Relaxed structures from a DFT study of Pt on Zn's site in Zn4SeS3 (P-43m)

They can include metastable forms and reference structures, such as a clean host or a free molecule. Learned potentials proposed many of the starting structures, and made any amorphous part.

A periodic cell (PtS18Se6Zn23, charge -1, net moment 1 μB), relaxed in DD-RSH-CAM:
48
Lattice="-5.4591 -5.4591 5.4591 -5.4591 5.4591 5.4591 -5.4591 0 -10.9182" pbc="T T T"
Zn -6.781 -1.33 -9.518
Zn -6.938 1.309 -6.77
S -8.035 -2.714 -5.662
Se -10.82 -5.323 -5.366
Se -5.437 -0.05 -5.442
S -8.207 2.724 -5.421
Pt -9.681 -3.381 -4.225
Zn -6.858 -1.474 -4.077
Zn -9.515 1.37 -4.059
S -10.872 2.727 -2.751
S -8.196 -0.062 -2.738
S -2.716 -0.024 -2.724
S -5.45 2.694 -2.731
S -11.122 -2.719 -2.582
Zn -12.223 1.316 -1.479
Zn -9.544 -1.473 -1.404
Zn -4.055 -1.413 -1.392
Zn -6.87 1.364 -1.416
Zn -9.448 4.07 -1.424
Zn -14.973 -1.331 -1.328
S -8.176 -2.765 -0.003
Se -10.894 -0.042 0.022
Se -5.458 -0.004 0.007
S -8.168 2.698 0.017
Zn -9.51 -4.085 1.395
Zn -6.876 -1.409 1.389
Zn -9.524 1.389 1.407
Zn -4.064 1.421 1.408
Zn -6.835 4.046 1.4
Zn -12.346 -1.386 1.46
S -5.487 -2.744 2.709
S -13.669 -0.008 2.707
S -8.183 -0.003 2.742
S -2.76 -0.009 2.709
S -10.914 2.7 2.758
S -5.437 2.754 2.771
Zn -4.071 -1.437 4.042
Zn -12.357 1.315 4.021
Zn -6.824 -4.108 4.087
Zn -9.531 -1.414 4.054
Zn -6.843 1.402 4.075
S -8.202 -2.752 5.431
Se -10.897 0 5.467
Se -5.461 -0.025 5.457
S -8.145 2.762 5.476
Zn -6.878 -1.437 6.846
Zn -9.503 1.426 6.856
S -8.201 -0.004 8.16

A periodic cell (PtS18Se6Zn23, charge -2), relaxed in DD-RSH-CAM:
48
Lattice="-5.4591 -5.4591 5.4591 -5.4591 5.4591 5.4591 -5.4591 0 -10.9182" pbc="T T T"
Zn -6.79 -1.331 -9.573
Zn -6.848 1.386 -6.865
S -8.166 -2.692 -5.594
S -8.221 2.714 -5.489
Se -5.527 -0.043 -5.399
Se -10.813 -5.33 -5.341
Zn -9.527 1.411 -4.068
Zn -7.003 -1.539 -3.99
Zn -12.334 -1.422 -4.031
Pt -8.95 -3.676 -3.602
S -10.945 2.703 -2.752
S -10.994 -2.728 -2.714
S -8.206 0.034 -2.709
S -2.704 0.008 -2.72
S -5.441 2.702 -2.732
Zn -7.102 -3.922 -1.635
Zn -9.539 -1.468 -1.471
Zn -4.026 -1.38 -1.379
Zn -12.348 1.374 -1.418
Zn -6.868 1.418 -1.397
Zn -9.592 4.023 -1.352
S -8.218 -2.702 0.047
Se -10.926 -0.017 -0.01
Se -5.464 0.009 0.012
S -8.198 2.7 0.041
Zn -9.529 -4.103 1.384
Zn -12.331 -1.431 1.378
Zn -6.873 -1.396 1.419
Zn -9.547 1.37 1.411
Zn -4.056 1.434 1.399
Zn -6.843 4.097 1.356
S -5.484 -2.73 2.724
S -2.742 0.012 2.69
S -10.856 2.757 2.749
S -5.475 2.755 2.723
S -13.64 -0.217 2.796
S -8.194 0.005 2.758
Zn -4.058 -1.389 4.031
Zn -6.804 -4.11 4.128
Zn -9.583 -1.365 4.084
Zn -6.856 1.417 4.073
Zn -4.139 4.131 4.128
S -8.215 -2.709 5.429
Se -11.012 0.1 5.376
Se -5.473 -0.015 5.46
S -8.18 2.74 5.482
Zn -9.567 1.386 6.834
S -8.246 -0.009 8.163

A periodic cell (PtS18Se6Zn23, charge +4), relaxed in DD-RSH-CAM with forces of up to 0.14 eV/Å left:
48
Lattice="-5.4591 -5.4591 5.4591 -5.4591 5.4591 5.4591 -5.4591 0 -10.9182" pbc="T T T"
Zn -6.978 1.271 -6.767
S -8.211 2.726 -5.462
Se -10.839 -5.36 -5.357
S -8.248 -2.794 -5.386
Se -10.915 -0.009 -5.436
Se -5.464 -0.013 -5.449
Pt -9.468 -4.039 -4
Zn -9.523 1.383 -4.043
Zn -4.06 1.374 -3.993
Zn -6.8 -1.352 -3.928
S -10.866 -2.805 -2.788
S -8.194 0.01 -2.72
S -2.71 -0.012 -2.682
S -10.935 2.73 -2.731
S -5.477 2.71 -2.709
Zn -12.254 1.275 -1.506
Zn -4.058 -1.387 -1.368
Zn -6.852 1.391 -1.366
Zn -6.775 -3.937 -1.319
Zn -9.399 -1.357 -1.325
Zn -9.607 3.939 -1.293
S -8.217 -2.769 0.032
Se -10.919 -0.009 -0.003
Se -5.484 -0.027 0.014
S -8.173 2.732 0.01
Zn -12.216 -1.528 1.31
Zn -6.884 -1.403 1.408
Zn -9.468 1.386 1.415
Zn -4.15 1.4 1.415
Zn -6.873 4.074 1.417
Zn -1.496 -1.469 1.496
S -5.469 -2.778 2.707
S -13.695 0.043 2.689
S -8.186 -0.019 2.746
S -2.771 -0.014 2.73
S -10.881 2.72 2.725
S -5.49 2.759 2.773
Zn -6.965 -3.941 3.996
Zn -9.538 -1.39 4.038
Zn -4.215 -1.352 3.964
Zn -6.88 1.388 4.056
Se -10.953 -0.022 5.437
S -8.255 -2.76 5.475
S -8.161 2.743 5.459
Zn -6.979 -1.346 6.726
Zn -9.541 1.405 6.788
S -8.223 -0.008 8.161
Zn -9.449 -1.463 9.448

A periodic cell (PtS18Se6Zn23, charge -3, net moment 1 μB), relaxed in DD-RSH-CAM:
48
Lattice="-5.4591 -5.4591 5.4591 -5.4591 5.4591 5.4591 -5.4591 0 -10.9182" pbc="T T T"
Zn -6.789 -1.323 -9.554
Zn -6.883 1.314 -6.826
S -8.139 -2.749 -5.669
S -8.233 2.716 -5.517
Se -5.556 -0.109 -5.362
Se -10.91 -0.029 -5.441
Se -10.808 -5.332 -5.332
Zn -4.095 1.324 -4.068
Zn -9.524 1.464 -4.055
Zn -7.091 -1.618 -3.858
Pt -8.93 -3.352 -3.471
S -11.145 -2.761 -2.706
S -2.698 0.011 -2.691
S -8.169 0.182 -2.697
S -10.969 2.708 -2.742
Zn -7.171 -3.846 -1.69
Zn -9.353 -1.617 -1.637
Zn -3.999 -1.393 -1.363
Zn -12.31 1.301 -1.431
Zn -6.855 1.525 -1.386
Zn -9.571 4.026 -1.371
Se -10.845 -0.112 -0.091
Se -5.477 0.013 -0.005
S -8.198 2.731 0.078
S -8.197 -2.726 0.155
Zn -12.327 -1.426 1.35
Zn -9.557 1.332 1.371
Zn -4.066 1.427 1.388
Zn -6.843 4.117 1.378
Zn -6.865 -1.383 1.45
S -10.873 -2.723 2.713
S -5.487 -2.738 2.732
S -13.688 -0.219 2.713
S -2.78 -0.007 2.681
S -5.475 2.753 2.725
S -8.175 0.026 2.771
S -10.765 2.729 2.765
Zn -4.049 -1.43 4.035
Zn -6.797 -4.113 4.14
Zn -9.583 -1.336 4.07
Zn -6.836 1.412 4.097
S -8.243 -2.716 5.401
Se -11.043 0.105 5.354
S -8.162 2.732 5.507
Zn -9.593 1.383 6.816
Zn -6.919 -1.432 6.86
S -8.273 -0.015 8.131
Zn -9.602 -1.323 9.578

A periodic cell (PtS18Se6Zn23, charge +2, net moment 2 μB), relaxed in DD-RSH-CAM with forces of up to 0.19 eV/Å left:
48
Lattice="-5.4591 -5.4591 5.4591 -5.4591 5.4591 5.4591 -5.4591 0 -10.9182" pbc="T T T"
Zn -6.878 -1.393 -9.451
Zn -6.948 1.32 -6.772
S -8.19 -2.805 -5.519
Se -10.909 -0.016 -5.451
Se -10.866 -5.32 -5.417
Se -5.474 -0.029 -5.444
S -8.202 2.748 -5.44
Zn -9.516 1.38 -4.058
Pt -9.471 -3.972 -4.022
Zn -6.837 -1.42 -4.004
S -10.97 -2.811 -2.739
S -8.198 -0.029 -2.74
S -2.708 -0.003 -2.705
S -5.474 2.724 -2.725
S -10.893 2.753 -2.741
Zn -12.231 1.319 -1.496
Zn -14.909 -1.394 -1.424
Zn -9.465 -1.42 -1.378
Zn -4.057 -1.386 -1.386
Zn -6.861 1.383 -1.402
Zn -9.533 4.032 -1.352
Zn -6.803 -4.002 -1.348
S -8.205 -2.761 0.019
Se -10.9 -0.023 -0.021
Se -5.467 0.001 0.002
S -8.167 2.734 -0.006
Zn -9.53 -4.076 1.434
Zn -12.272 -1.426 1.374
Zn -6.876 -1.383 1.387
Zn -9.483 1.392 1.39
Zn -4.114 1.419 1.411
Zn -6.854 4.07 1.402
S -5.459 -2.74 2.685
S -13.641 0.023 2.732
S -8.179 0.005 2.735
S -2.759 0.003 2.735
S -10.888 2.714 2.726
S -5.462 2.778 2.781
Zn -6.921 -3.956 3.998
Zn -9.531 -1.385 4.035
Zn -4.134 -1.391 4.006
Zn -6.852 1.393 4.066
S -8.236 -2.737 5.456
Se -10.914 -0.007 5.454
S -8.133 2.776 5.459
Zn -6.908 -1.397 6.782
Zn -9.503 1.421 6.807
S -8.181 -0.001 8.151

A periodic cell (PtS18Se6Zn23, charge +1, net moment 1 μB), relaxed in DD-RSH-CAM with forces of up to 0.12 eV/Å left:
48
Lattice="-5.4591 -5.4591 5.4591 -5.4591 5.4591 5.4591 -5.4591 0 -10.9182" pbc="T T T"
Zn -6.83 -1.332 -9.474
Zn -7.021 1.298 -6.696
S -8.048 -2.883 -5.611
Se -10.853 -5.264 -5.392
Se -10.897 -0.089 -5.436
Se -5.477 -0.042 -5.428
S -8.241 2.771 -5.399
Pt -9.541 -3.682 -4.077
Zn -9.515 1.349 -4.055
Zn -6.829 -1.49 -4.049
S -8.203 -0.095 -2.751
S -10.852 2.77 -2.775
S -2.719 -0.006 -2.718
S -5.511 2.75 -2.746
S -11.08 -2.876 -2.594
Zn -12.155 1.295 -1.559
Zn -6.826 -4.032 -1.375
Zn -9.508 -1.487 -1.382
Zn -4.042 -1.395 -1.378
Zn -14.946 -1.332 -1.374
Zn -6.878 1.367 -1.429
Zn -9.499 4.128 -1.425
S -8.189 -2.767 0.032
Se -10.873 -0.035 -0.023
Se -5.468 0.007 -0.005
S -8.176 2.757 -0.048
Zn -9.548 -4.066 1.43
Zn -6.865 -1.386 1.392
Zn -12.342 -1.329 1.4
Zn -9.475 1.403 1.37
Zn -4.109 1.414 1.426
Zn -6.852 4.056 1.397
S -5.461 -2.75 2.688
S -8.174 0.01 2.737
S -13.702 0.168 2.666
S -10.867 2.702 2.741
S -2.779 -0.018 2.751
S -5.457 2.778 2.798
Zn -6.9 -4.003 4.018
Zn -4.068 -1.479 4.039
Zn -9.539 -1.394 4.031
Zn -6.829 1.37 4.093
S -8.241 -2.75 5.446
Se -10.911 -0.004 5.454
S -8.11 2.776 5.475
Zn -6.892 -1.478 6.842
Zn -9.489 1.417 6.817
S -8.17 -0.02 8.141

A periodic cell (PtS18Se6Zn23, charge -1, atomic moments summing to 0.8 μB), relaxed in r2SCAN:
48
Lattice="-5.4591 -5.4591 5.4591 -5.4591 5.4591 5.4591 -5.4591 0 -10.9182" pbc="T T T"
Zn -6.79 -1.334 -9.514
Zn -6.848 1.466 -6.878
Zn -9.537 4.083 -6.827
S -8.178 -2.573 -5.656
S -8.204 2.725 -5.451
Se -10.797 -5.377 -5.384
Se -5.487 0.014 -5.444
Pt -8.844 -4.229 -4.229
Zn -6.925 -1.393 -4.083
Zn -9.521 1.401 -4.065
Zn -12.307 -1.418 -3.996
S -10.955 -2.731 -2.734
S -5.505 -2.727 -2.724
S -8.222 -0.005 -2.715
S -2.7 -0.004 -2.694
S -10.929 2.702 -2.736
S -5.445 2.691 -2.724
Zn -6.922 -4.091 -1.418
Zn -9.604 -1.442 -1.433
Zn -4.077 -1.405 -1.397
Zn -12.363 1.384 -1.392
Zn -6.878 1.388 -1.401
Zn -9.599 3.973 -1.316
S -8.217 -2.735 -0.01
Se -10.93 -0.003 0.005
Se -5.468 0.005 0.006
S -8.197 2.689 0.051
Zn -9.501 -4.088 1.406
Zn -12.33 -1.416 1.401
Zn -6.902 -1.394 1.378
Zn -9.555 1.381 1.434
Zn -4.054 1.428 1.385
Zn -6.856 4.06 1.401
S -5.494 -2.717 2.699
S -2.723 0.049 2.695
S -5.46 2.738 2.732
S -8.197 0.001 2.75
S -13.629 -0.211 2.874
Zn -4.129 -1.305 3.964
Zn -6.805 -4.058 4.122
Zn -9.535 -1.411 4.065
Zn -6.865 1.419 4.068
S -8.188 -2.712 5.459
Se -10.914 0.014 5.469
Se -5.496 0.009 5.463
S -8.17 2.769 5.472
Zn -9.508 1.423 6.865
S -8.222 0.002 8.181
